DFT-r2SCAN gives FeCaSrBaO₆ (F-43m, No. 216) a mean spins with what they induce (Fe) of 3.99 μB.

DFT-HSE06 predicts that cubic perovskite MgAgF₃ has a computed band gap of 4.24 eV.

r²SCAN+U+rVV10 gives Co(PF6)2 (P-1) a nearest neighbours (P–F) of 1.55 Å and a nearest neighbours (Co–F) of 2.05 Å.

r²SCAN+rVV10 gives InAlS3 (P21/m) a mean electron effective mass of 0.74 m_e.